DFT (r2SCAN) predicts that N1 Ti3 Zn1 in P63/mmc has a lattice parameter along the a axis of 5.682 Å, a lattice constant c of 4.879 Å, a ρ_calc of 5.429 g/cc, an average distance from each atom to its closest neighbor of 2.209 Å and a min. internuclear distance of 2.051 Å. hybrid DFT (HSE06) predicts that P_Sb in As5 Ga3 In3 Sb1 in Pmm2 (1/4 substitution) (remark: doubtful: it includes the strain energy of another functional's geometry) has a substitution energy of -0.5 eV. AM05 predicts that C_N (next to 1 Mo and 5 Nb) in Mo1 N4 Nb3 in Amm2 (dopant: C, 8.33%) has a DOS within ~0.4 eV of EF of 0.213 states/eV per atom. DFT (r2SCAN) predicts that a neutral S vacancy (site 5 of 5) in Zn6S5Se in Pm (24-atom cell, from the pure elements) has an E_form of 4.1 eV. MS-PBEl predicts that the (110) facet of Au3 Cu1 in Pmmm (slab thickness = 8.1 Å) has a workfunction of 4.9 eV. optB88-vdW gives the (100) surface of V4WRu in Cmmm (10.5 Å film) a DOS within ~0.2 eV of EF of 0.896 states/eV per atom. hybrid DFT (HSE06) predicts that ordered Ge1.5Si1.5C4 in R3m has a calculated widest DOS gap near the Fermi level EF of 1.442 eV and a calculated energy gap between occupied and unoccupied states of 1.442 eV. hybrid DFT (HSE06) predicts that Ge3 La4 Si1 Zn4 in C2 has a DOS within ~0.4 eV of EF of 0.407 states/eV per atom. DFT (PBEsol) gives the (100) facet of N5 Ti4 in I4/m (slab thickness = 6.6 Å) a workfunction of 3.3 eV. DFT (PBEsol) gives a slab model of the (101) surface of Ca1 Co1 Sb2 (around 8 Å in thickness, indices relative to the ordered structure's axes) a magnetic moment of 0.0 μB/atom. MACE-MPA-0 (machine-learned potential) predicts that neutral v_Ba in Al1 Ba1 Si2 Zn1 in I-4m2 (25-atom host supercell, chemical potentials taken from the elemental phases) (remark: doubtful: it relaxed to a cell whose proportions differ from the given one's by over 8%) has an E_form of 2.4 eV. DFT (r2SCAN) gives a neutral Ge vacancy in LaIr2GeSi in I4mm (25-atom cell, from the pure elements) an E_form of 2.7 eV.